{"compound": "Ca3Zn3BiSb2H3", "space_group": "R3", "method": "PET-MAD-S 1.6+D3(BJ) (machine-learned potential)", "polycrystalline transverse sound velocity [km/s]": 2.301, "θD from the mean sound velocity [K]": 283.0}
{"compound": "WNbSi2", "space_group": "P4mm", "method": "DFT (PBEsol)", "V/N [Å³/atom]": 14.6}
{"compound": "KGaSnS4", "space_group": "I-4", "system": "+1.5% biaxial strain in the (001) plane", "method": "TM", "theoretical minimum direct band gap [eV]": 2.591, "experiment": "unstrained KGaSnS4 (cubic, Pa-3): band gap = 2.1 eV"}
{"compound": "TiNbC2", "space_group": "R3m", "method": "SevenNet-0 (machine-learned potential)", "minimum optical phonon frequency ω_min at the Γ point (imaginary modes negative) [cm⁻¹]": 153.0}